Simulation summary

Calculations on Cd-doped BAs (F-43m, 3.12% of B sites substituted, 1.1×10²¹ cm⁻³) (periodically repeated neutral dopants, lattice constants fixed at the undoped r2SCAN values, no SOC) with TASK on r²SCAN geometries (remark: not checked against measurements; the mass is rough, as the band is strongly mixed) yield a Fermi-surface band velocity as a fraction of the undoped band's, corrected for folding by the dopant superlattice of 0.89.
Calculations on N on O's site next to Zn on Ga's site in InGaZnO4 [P2/m] (with its cations ordered, on the O site with 1 Ga + 3 In neighbours at a mean 2.15 Å, net spin 1 μB at charge +3 and 2 μB at charge +2, in a metastable form at charge +2) with r2SCAN meta-GGA (remark: it has rearranged away from the named sites; an unsure charge correction; such barriers missed their lab check, and real ones can be far lower) yield an E_b,p (classical, CC diagram, q = +2 before capture) of 0.18 eV.
Calculations on solid Bi(C5H9O)3 (C5H9O has SMILES CC(C)=CC[O-]) (molecules joined by long bonds, space group P21/c, 4 formula units per primitive cell) with rev-vdW-DF2 (remark: this method missed its lab check on differences between like compounds; the crystal's bond lengths may be wrong, to judge by measurements; this functional's sublimation energies depend on the pseudopotentials) yield an electronic sublimation energy (no vibrational corrections) of 186.4 kJ mol⁻¹, a molar enthalpy of sublimation at T = 298 K, taken as the electronic sublimation energy minus 2RT of 181.4 kJ mol⁻¹, a negative of the intermolecular lattice energy of 308.2 kJ mol⁻¹ and a conformational energy change from the in-crystal to the relaxed gas-phase geometry of -121.8 kJ mol⁻¹.
With ωB97M-V/SMD//B3LYP-D4, we obtain for the second transition state in the aqueous cleavage of the Si-Si bond of SiF2-Si on an edge of a ten-atom cage cut from silicon and capped with H, as on a (100) face (a cluster model of silicon) by water (helped by NH3) (3 further explicit waters, etchant at 1 mol/L, associative path; at this point: H transfer) a Wiberg bond order (WBO) of the silicon–silicon bond to the leaving group of 0.91, an IAO charge on the central Si atom of 1.19 e and an IAO charge on the leaving Si of -0.03 e.
With RPBE on rescaled PBEsol geometries, we obtain for Br atom adsorption on the (111) surface of Cu [Fm-3m] (vicinal (332) face without reconstruction, 11.7 Å terraces separated by close-packed B ledges (triangular microfacets), one bromine atom per 7.6 Å of ledge, Br sitting at the centre of the terrace and bonding to 2 of its Cu atoms) (remark: not checked against measurements) an E − E(most stable terrace site) of 0.06 eV.
With DD-RSH-CAM, we obtain for the Pd_i defect in InN (remark: an unsure finite-size correction; a lower state may be missing; less sure for a partly filled d or f shell; this method missed its lab check) a (2+/+) level relative to the valence band maximum of 0.55 eV and a (2+/+) level's depth below the conduction band minimum of 0.13 eV.
Calculations on initially bare rutile SnO2(110), after adsorbing 3.1 HF per nm² (1.29 nm² cell) with r²SCAN+rVV10 (remark: from a provisional projection; sensitive to the slab's thickness) yield an initial-state average ICOHP of the back bonds to Sn left unbroken, for surface O that gains 1 added H neighbours of -6.07 eV and an ICOHP_avg,after of retained O–Sn back bonds for surface O coordinated by 1 added H of -4.21 eV.
With r²SCAN with half a core hole, we obtain for an O atom (neighbours Ga at 1.85 Å (which has 5 O), Ga at 1.87 Å (4 O), In at 2.16 Å (5 O)) in amorphous ternary oxide containing indium and gallium in a mole ratio of 1 to 5 (quenched sample no. 6, free of defects, convolved with a 1 eV broadening function, energies calibrated on the observed peak of ZnO) (remark: such values missed their lab check; a learned potential made the glass) a rising-edge energy at 0.25 Mb in the O K-edge absorption spectrum of 533.05 eV, an O K-edge XAS intensity-weighted average energy (IWAE, 528–548 eV) of 539.15 eV, a X-ray absorption peak energy E_p (O K edge, 1st of 3 peaks) of 535.0 eV, a position of the 2nd of 3 oxygen K-edge absorption peaks of 537.4 eV and an O K-edge photoabsorption peak location (no. 3 of 3) of 545.2 eV.
With HSE06 hybrid DFT, we obtain for a Zr atom (bonded to 6 O at 2.04 to 2.24 Å; 3.6 Å from the defect's centre; 3.6 Å into the amorphous ZrO2 from the interface) at an O vacancy (charge 0; 4.2 Å into the amorphous ZrO2 from the interface) in a stack of amorphous ZrO2 on amorphous Al2O3 (remark: one small model of the interface; includes a wider rearrangement of the stack) an IAO-derived net atomic charge q(Zr) in the ground state of 1.58 e.
With HISS, we obtain for the Sn_Hf defect in hafnon (HfSiO4) (M_tot = 0 μ_B at q = 0, M_tot = 1 μ_B at q = -1) (remark: one charge is never the lowest (negative U); such values missed their lab check) an E_em^vert (e⁻ capture, initial q = 0) of 0.63 eV, a vertical photoionization energy for electron emission from charge state -1 of 3.76 eV, an E_em for hole capture at q = -1 (vertical, if radiative) of 4.45 eV and a vertical photoionisation energy for hole release from charge state 0 of 7.57 eV.
With PBEsol on HSE06 geometries, we obtain for the vanadium interstitial in zinc-blende Si0.5Ge0.5 (an ordered alloy, charge +1, spin 2, about Td symmetry, nucleus: V with 4 Si at 2.51 Å and 6 Ge at 2.80 to 2.82 Å, part of the defect and with the most spin) (remark: transition-metal guests' couplings missed their lab check; the ground state is unsure; not a gapped ground state in this method; the orbital term is left out, and may be large) an A_iso(⁵¹V) of -43.6 MHz and an axial anisotropy (A_∥ − A_iso)/2 of the ⁵¹V hyperfine tensor of 0.00 MHz.
With RPBE//rev-vdW-DF2, we obtain for the reaction SiCl4* → SiCl3* + Cl* on Si-terminated Mo3Si(110) precovered with 8.9 C per nm² (1.35 nm² cell) (remark: the surface itself rearranges; an adsorbed state may be short-lived; may include a further rebuilding of the surface; a lower path may have been missed) an activation energy of the reverse reaction from the separately adsorbed products of 1.96 eV.
Calculations on a freestanding (001)-oriented tetragonal HfO2 (P42/nmc) thin film with a thickness of 6 cation layers (indexed with a = 3.6 Å, b = 3.6 Å, c = 5.2 Å, coverage of 4 H2O per 25 Å² on each surface) with one-shot HSE06 on r²SCAN+rVV10 orbitals and geometries (remark: the same calculation in r2SCAN+rVV10 missed its lab check; it may have no barrier to the lower form; only metastable) yield a surface energy σ (mean of both faces, relative to the crystal and free H2O at 0 K) of -0.45 J/m².
Calculations on the reaction Si-O + HCl → Si-Cl + H-O of one molecule with one Si-O bond in x = 1.5 composition of a-SiOₓ modeled by Si44O66 (for cleavage of one representative 1.63 Å bond between the attacked Si, bound to 3 O and 1 Si, and the leaving O, bridging 2 Si at 146°) with r²SCAN+rVV10 (remark: barely checked against measurements; the glass is a bond-switching model; probably about 0.2 eV too low, to judge by coupled cluster on molecules; the attacked bond doesn't fully break) yield a transition-state energy relative to the gas-phase molecule and pristine glass of 1.29 eV and an activation energy E_a from the lowest-energy pre-reaction state at the bond of 1.15 eV.
With LAK on r²SCAN geometries, we obtain for a Zn atom (bonded to 4 O; 3.46 Å from the defect) at an O vacancy (charge 0; the missing O was bonded to 2 In and 2 Zn; nearest metals In at 1.5 Å, Zn at 2.0 Å, In at 2.5 Å, Zn at 2.5 Å and Zn at 3.3 Å) in amorphous In-Zn oxide (In:Zn = 1:5) (remark: such values missed their lab check; a learned potential made the glass; includes a lasting rearrangement of the glass) a ⁶⁷Zn C_Q of 21.4 MHz.
With r2SCAN meta-GGA, we obtain for a Zn atom (bonded to 5 O at 1.94 to 2.48 Å) in a-InGaZnO (In:Ga:Zn = 1:4:1) (defect-free, melt-quenched sample 4) (remark: such values missed their lab check; a learned potential made the glass) a ⁶⁷Zn C_Q of 21.5 MHz and an EFG asymmetry parameter η of 0.47.
With rev-vdW-DF2, we obtain for the Mo/Si-terminated tetragonal MoSi2(110) surface with subsurface interstitial H (1.9 hydrogen atoms per nm², in the most stable of the sites lying 2.15 to 4.3 Å under the surface) a largest atomic displacement in the host lattice of 0.21 Å and a host-lattice strain energy of 0.31 eV.
Calculations on an O atom (bonded to 2 In and 2 Zn; 2.77 Å from the defect) at interstitial H (charge +1; as a hydroxyl; nearest metals In at 2.5 Å, In at 2.6 Å, In at 2.7 Å, Ga at 2.7 Å and Zn at 3.0 Å) in a-InGaZnO (In:Ga:Zn = 5:1:6) with LAK on r²SCAN geometries (remark: such values missed their lab check; a learned potential made the glass; the sign means little, as η is near 1) yield a ¹⁷O NMR quadrupolar coupling parameter C_Q of 2.01 MHz.
With r²SCAN+rVV10, we obtain for a Cl atom (in ClH2Si; bonded to Si, and to Cu of the surface) of reacted SiH2Cl2 (split into ClH2Si (on Cu and O) and Cl (on Cu)) on bare Cu2O(111) (coverage 0.81 per nm²) (remark: another termination may be more stable; the surface is metastable, as it has a lower form; includes a rearrangement of the slab; other products may be lower) a chlorine–silicon bond length of 2.18 Å, an adsorbate–surface Cl–Cu bond length of 2.23 Å and a perpendicular height above the outermost heavy atom of the adsorbate-free substrate of 1.6 Å.
Calculations on an unsupported 6-cation-layer (010) slab cleaved from ferroelectric o-Hf0.5Zr0.5O2 (Pca21) (polar axis along c, alternating Hf and Zr planes, 3 H2O adsorbed per 27 Å² surface cell on each side) with r²SCAN+rVV10 (remark: the same calculation in HSE06 missed its lab check; some molecules are loosely bound and turn easily; sensitive to the arrangement of H; the k-mesh can miss a band edge) yield an IP (bulk VBM, higher-vacuum-level side) of 6.41 eV and an IP (bulk VBM, lower-vacuum-level side) of 6.35 eV.
Calculations on gaseous NbF4(NHtBu) (name: (tert-butylamido)tetrafluoroniobium) with G0W0@ωB97X-D3(BJ)//ωB97X-D3(BJ) (remark: not checked against measurements) yield an electron binding energy of occupied level 13, numbered downward from the highest with degenerate levels taken together of 15.5 eV, an electron binding energy of occupied level 14, numbered downward from the highest with degenerate levels taken together of 15.7 eV, an electron binding energy of occupied level 15, numbered downward from the highest with degenerate levels taken together of 15.9 eV, an electron binding energy of occupied level 16, numbered downward from the highest with degenerate levels taken together of 16.2 eV, an electron binding energy of occupied level 17, numbered downward from the highest with degenerate levels taken together of 16.3 eV and an electron binding energy of occupied level 18, numbered downward from the highest with degenerate levels taken together of 16.6 eV.
With DD-RSH-CAM, we obtain for Ir on Al's site in AlSb [F-43m] a r_min(Ir–Sb), charge state q = -1 of 2.55 Å, a displacement of Ir from the lattice site in charge state -1 of 0.21 Å, a r_min(Ir–Sb), charge state q = -2 of 2.55 Å and a displacement of Ir from the lattice site in charge state -2 of 0.24 Å.
With r²SCAN on r²SCAN+rVV10 geometries, we obtain for an F atom (bonded to S; one of 5 alike) of intact adsorbed SF6 on clean (-111) face of ZrO2 in the monoclinic phase (θ = 0.75 nm⁻²) (remark: less sure, as electrons probably drifted into a level that the hole pulls down) a Bader atomic charge q(F) in the core-hole final state, hole charge counted of 0.06 e and a change in adsorbate Bader electron population from the ground state to the core-hole state (overestimates electron transfer) of 0.18.
With r²SCAN ΔSCF on r²SCAN+rVV10 geometries, we obtain for a surface O atom (bonded to 3 La, and to Zr of the adsorbate; 0.4 Å below the adsorbate-free surface's top heavy atom) beside the adsorbed product of the step O-Zr(C5H5)(NMe2)2* + H2O → O-Zr(C5H5)(NMe2)(OH)* + HNMe2 (earlier: ZrCp(NMe2)3 binds at O-H and loses NMe2 as HNMe2) on hydroxylated h-La2O3(0001) with 10.0 OH nm⁻² (θ = 0.83 nm⁻²) (remark: its lab check passed, but had no case like this; one of several forms of this termination; the surface is metastable, as it has a lower form; the product may have lower forms; a little less sure, as it converged slowly) an E_B(O 1s) (adsorbate-free surface E_vac = 0, calibrated to one experimental line) of 532.29 eV.
Calculations on the second intermediate in the aqueous cleavage of the B-O bond of B(OH)F-OSi(OH)3 (a cluster model of borosilicate glass) by H3PO4 (3 further explicit waters, etchant at 1 mol/L, associative path; at this point: adduct) with ωB97M-V/SMD//B3LYP-D4 yield a Wiberg bond order between the central B and the leaving O of 0.59.
With PBEsol on rescaled r²SCAN geometries, we obtain for an extra O atom in amorphous Ta39Al14N47 (in one cell, at the highest saddle of the easiest endless path, with nearby atoms Al 1.90, Al 1.94, Ta 1.99 Å away, without zero-point energy) (remark: not checked against measurements; the glass itself settled at a site, which makes this unsure; a most stable site has a host atom moved to another place, and a lower one may have been missed; an unconverged hop may be higher; for H in metallic glasses such barriers are mostly above the measured ones; a learned potential made the glass) an E_a,diff of 2.32 eV.
With ωB97X-D3(BJ), we obtain for the pre-reactive complex for gas-phase ligand exchange between TiHI3 and BH3 to form TiH2I2 and BH2I (multiplicity: singlet) a r(B–I) for the bond made in the reaction of 3.78 Å and a Mayer bond order (MBO) of the B–I bond created during the reaction of 0.00.
With RPBE//rev-vdW-DF2, we obtain for SiH3SiH2SiH2* dissociation into SiH3SiH2* and SiH2* on the Si/Ti-terminated Ti5Si3(0001) surface (remark: not checked against measurements; the program warned about an electronic state; an adsorbate has partly split) a reaction energy for separately adsorbed reactants and products of -0.72 eV.
With PBEsol ΔSCF on r²SCAN+rVV10 geometries, we obtain for an O atom (in Cl2OV; bonded to V) of the adsorbed product of the step N-H* + VOCl3 → N-VOCl2* + HCl on (0001)-oriented β-Si3N4 with surface concentrations of 6.0 × 10¹⁴ NH2/cm² and 6.0 × 10¹⁴ NH/cm² (θ = 0.67 nm⁻²) (remark: its lab check passed, but had no case like this; the product may have lower forms; less sure, as electrons probably drifted into a level that the hole pulls down) an E_B(O 1s) (adsorbate-free surface E_vac = 0, calibrated to one experimental line) of 535.03 eV.
Calculations on the aqueous equilibrium [VO2(OH)2]⁻ + C6H6O2 ⇌ [VO(C6H4O2)(OH)2(H2O)]⁻ (ligand, in any protonation state: catecholate) with ωB97M-V/C-PCM//B3LYP-D4 with no outer waters (remark: not checked against measurements, and ωB97M-V/SMD's mean absolute error on binding constants is 9.3 log units) yield a decadic logarithm of K_eq at 25 °C of -2.6.
With HSE06 hybrid DFT, we obtain for the Mg_Al–Y_Al pair in α-Al2O3 [R-3c] (charge 0, spin 1/2, about C1 symmetry, nucleus: O with 3 Al at 1.87 to 1.97 Å and 1 Mg at 2.30 Å, with the most spin) a PAW-sphere p spin population of the atom of 0.512 electrons.
With r2SCAN meta-GGA, we obtain for Nb on W's site next to interstitial H in 2H-WS2 [P63/mmc] (2H polytype, at the measured lattice, charge 0, C2v symmetry, local vibrational mode: the 5th highest of 5, mostly of atoms other than the defect's H, in a phonon gap) a fraction of the mode's kinetic energy on a Nb atom 1.90 Å from the defect's H atom of 0.47, a fractional contribution of a nearby tungsten atom to the kinetic energy of the mode (greater of 2 such contributions) of 0.07 and a fraction of the mode's kinetic energy on a nearby W atom (smaller contribution of 2 such atoms) of 0.07.